Simulation summary

transition-state theory on rev-vdW-DF2//r2SCAN+rVV10 predicts that the reaction C4H7O2* + H* → C3H8 + CO2* at a full inhibitor layer of butanoic acid (bound by nPrCOOH + OH* → C4H7O2* + H2O; 3.4 per nm²) on amorphous SiO2 with 4.1×10¹⁴ OH/cm² (1.45 nm² cell) (remark: r2SCAN+rVV10 missed its lab check on layers' densities and losses; a higher saddle may lie on the way; one patch of a glass that a learned potential made; the slab has a lower form; with estimated vibrations) has an Arrhenius activation energy of the forward reaction at 250 °C of 3.42 eV, a log10 of the first-order rate constant of the forward reaction in s⁻¹ at 250 °C of -19.4 and a common logarithm of the rate coefficient for the reverse process (per second) at 250 °C of 6.7. binary-encounter-Bethe (BEB) theory on Hartree-Fock orbitals with an ωB97M-V threshold predicts that gaseous RhOCl (name: chlorooxorhodium) (remark: not checked against measurements; its ionization threshold is unsure; Hartree-Fock's electronic state may differ from DFT's) has a k_iz (Maxwellian, T_e = 2 eV) of 2.1e-16 m³/s, a k_iz (Maxwellian, T_e = 3 eV) of 1.8e-15 m³/s, a k_iz (Maxwellian, T_e = 5 eV) of 1.2e-14 m³/s and a k_iz (Maxwellian, T_e = 10 eV) of 6.2e-14 m³/s. HSE06 hybrid DFT predicts that P substituting for Si (PSi) in zircon-type hafnium silicate (charge 0, spin 1/2, about C2 symmetry, nucleus: Hf with 8 O at 2.11 to 2.28 Å, 3.72 Å from the atom with the most spin, mean of 2 alike) (remark: this charge is never the stable one) has an atomic spin population (Voronoi partitioning) of 0.004 electrons and a d contribution to the site's PAW-sphere spin magnetisation of 0.004 electrons. HSE06 on r2SCAN geometries predicts that the nearest metal to an H on metal at an O vacancy holding two H (charge 0) in low-density a-InGaZnO4 (ρ = 5.24 g/cm³) (remark: such values missed their lab check; a learned potential made the glass; some sites include a lasting rearrangement of the glass) has a gallium-71 quadrupolar coupling magnitude C_Q averaged across 8 sites where the atom is gallium of 18.1 MHz, a minimum magnitude of C_Q(⁷¹Ga) over 8 such Ga sites of 12.7 MHz, a maximum absolute ⁷¹Ga quadrupolar coupling constant C_Q among 8 sites where that atom is Ga of 27.2 MHz and a SD (1σ) of absolute ⁷¹Ga C_Q values (8 Ga sites) of 5.3 MHz.